Calculated properties

Ra3Ti2O7 [Fmm2]
functional: the study of doping limits (r2SCAN, against HSE06's band edges)
CBM energy minus n-type Fermi-level pinning energy: -0.19 eV
p-type Fermi-level pinning energy above the valence-band maximum: 1.22 eV

byströmite (MgSb2O6)
functional: the study of doping limits (r2SCAN, against HSE06's band edges)
CBM energy minus n-type Fermi-level pinning energy: -1.109 eV
p-type Fermi-level pinning energy above the valence-band maximum: 1.16 eV